Calculated properties

Formula; Space group; Case; Method; Remark; Result
K2Hf3O6(O2); No. 12; -; HSEsol; -; "theoretical lowest direct bandgap 3.86 eV; density 5.74 g/cm3; energy relative to competing phases 50 meV/atom"
Zn3AlPS3; No. 38; (001) surface plane; r²SCAN; may be polar; surface energy per unit area 0.9 J m⁻²